First-principles data

r2SCAN+rVV10 predicts that an O atom (bonded to H and C, and to Zn of the surface; donating an H bond to O) of intact adsorbed EtOH on clean surface of InGaZnO4 in the amorphous phase (θ = 0.86 nm⁻²) (remark: one small patch, and a learned potential made the glass) has a bond length O-H of 1.02 Å, a bond length O-C of 1.45 Å, a bond length O-Zn (to the surface) of 2.01 Å, a hydrogen-bond length from H to its acceptor (donated to O) of 1.62 Å and a height above the adsorbate-free surface's top heavy atom of 0.1 Å.
r2SCAN+rVV10 predicts that a surface O atom (bonded to H and Si, and to Zr of the adsorbate; level with the adsorbate-free surface's top heavy atom) beside the adsorbed product of the step O-ZrCl3* + H2O → O-ZrCl2(OH)* + HCl (earlier: ZrCl4 binds at O-H and loses Cl as HCl) on α-cristobalite SiO2(101) with 4.9 single silanols per nm² (coverage 0.61 per nm²) (remark: the product may have lower forms) has a bond length O-H of 0.96 Å, a bond length O-Si of 1.65 Å and a bond length O-Zr (to the adsorbate) of 2.47 Å.
r2SCAN+rVV10 gives a surface O atom (bonded to H and Zr; accepting an H bond from O; 0.8 Å above the adsorbate-free surface's top heavy atom) beside intact adsorbed iPrOH on hydroxylated m-ZrO2(-111) at a bridging OH coverage of 4.5 nm⁻² (θ = 0.75 nm⁻²) (remark: a bond of the surface opens) a bond length O-H of 0.96 Å, a bond length O-Zr of 2.13 Å and a hydrogen-bond length from H to its acceptor (accepted from O) of 1.46 Å.
r2SCAN+rVV10 gives a surface O atom (bonded to 2 H and Hf; donating an H bond to O; 0.2 Å above the adsorbate-free surface's top heavy atom) beside intact adsorbed W(CO)6 on OH-terminated m-HfO2(-111) (terminal OH: 2.3 nm⁻², bridging OH: 2.3 nm⁻²) (θ = 0.76 nm⁻²) (remark: a bond of the surface opens) a bond length O-H of 0.97 Å, a bond length O-Hf of 2.26 Å and a hydrogen-bond length from H to its acceptor (donated to O) of 2.07 Å.
r2SCAN+rVV10 gives an O atom (bonded to 2 H, and to Mo of the surface) of intact adsorbed H2O on p(2×1)-O/Mo(110) (0.5 ML, threefold hollow) (θ = 0.89 nm⁻²) a bond length O-H of 0.97 Å, a bond length O-Mo (to the surface) of 2.32 Å and a height above the adsorbate-free surface's top heavy atom of 1.2 Å.
r2SCAN+rVV10 gives an O atom (bonded to H and C, and to Ti of the surface) of intact adsorbed MeOH on bare TiO2 anatase (101) surface (θ = 0.86 nm⁻²) a bond length O-H of 0.97 Å, a bond length O-C of 1.44 Å, a bond length O-Ti (to the surface) of 2.20 Å and a height above the adsorbate-free surface's top heavy atom of 1.2 Å.
r2SCAN+rVV10 gives a surface O atom (bonded to H and Al, and to Mo of the adsorbate; 0.5 Å below the adsorbate-free surface's top heavy atom) beside intact adsorbed MoOCl4 on amorphous Al2O3 with 7.2 OH per nm² (coverage 0.90 per nm²) (remark: one small patch, and a learned potential made the glass; the surface is metastable, as it has a lower form) a bond length O-H of 0.96 Å, a bond length O-Al of 1.87 Å and a bond length O-Mo (to the adsorbate) of 2.22 Å.
PBEsol predicts that an interstitial oxygen atom complexed with an interstitial hydrogen atom in germanium (at the measured lattice, charge +1, C2 symmetry) has a bond length O-H (at the defect, 64-site cell, one k-point) of 0.995 Å.
r2SCAN+rVV10 predicts that an O atom (bonded to H and C) of intact adsorbed acetic acid on bare, unpassivated (110) GaAs (θ = 0.74 nm⁻²) has a bond length O-H of 0.99 Å, a bond length O-C of 1.31 Å and a height above the adsorbate-free surface's top heavy atom of 2.5 Å.
r2SCAN+rVV10 gives an O atom (in OH; bonded to H, and to Si of the surface; donating an H bond to O) of reacted H2O2 (split into 2 × OH (on Si)) on F/Si(100)-(2×1) (1 ML, one F per dimer atom) (θ = 0.85 nm⁻²) (remark: other products may be lower) a bond length O-H of 0.98 Å, a bond length O-Si (to the surface) of 1.61 Å, a hydrogen-bond length from H to its acceptor (donated to O) of 1.69 Å and a height above the adsorbate-free surface's top heavy atom of 0.0 Å.
r2SCAN+rVV10 gives an O atom (bonded to H and C, and to Si of the surface) of intact adsorbed CF3COOH on bare CoSi2(111), ending in a Si-Co-Si trilayer (coverage 0.91 per nm²) (remark: at best metastable, as a reacted form is lower) a bond length O-H of 0.97 Å, a bond length O-C of 1.54 Å, a bond length O-Si (to the surface) of 1.91 Å and a height above the adsorbate-free surface's top heavy atom of 1.4 Å.
r2SCAN+rVV10 gives an O atom (in C5H8O2; bonded to H and C; donating an H bond to O) of reacted acetylacetone (enol) (inserted into a surface Ge-Si bond) on (OH + H)/Si0.5Ge0.5(100) (Si–OH and Ge–H on each dimer, alternate sides of the row) (θ = 0.82 nm⁻²) (remark: one random arrangement of the alloy; other products may be lower) a bond length O-H of 0.98 Å, a bond length O-C of 1.35 Å, a hydrogen-bond length from H to its acceptor (donated to O) of 1.79 Å and a height above the adsorbate-free surface's top heavy atom of 1.7 Å.
r2SCAN+rVV10 predicts that a surface O atom (bonded to H and 2 Zn; accepting an H bond from O; 0.2 Å above the adsorbate-free surface's top heavy atom) beside reacted EtSH (split into C2H5S (on Zn) and H (on O)) on hydroxylated wurtzite ZnO(0001), with 5.6 bridging OH per nm² (coverage 0.92 per nm²) (remark: the slab has an unscreened polarization field; other products may be lower) has a bond length O-H of 0.96 Å, a bond length O-Zn of 2.10 Å and a hydrogen-bond length from H to its acceptor (accepted from O) of 1.67 Å.
r2SCAN+rVV10 gives a surface O atom (bonded to H and Ta, and to Ti of the adsorbate; 1.0 Å below the adsorbate-free surface's top heavy atom) beside the adsorbed product of the step O-H* + Ti(NMe2)4 → O-Ti(NMe2)3* + HNMe2 on am-Ta2O5 with a surface OH concentration of 4.7 per nm² (θ = 0.79 nm⁻²) (remark: one small patch, and a learned potential made the glass; the surface is metastable, as it has a lower form; the product may have lower forms) a bond length O-H of 0.97 Å, a bond length O-Ta of 2.06 Å and a bond length O-Ti (to the adsorbate) of 2.12 Å.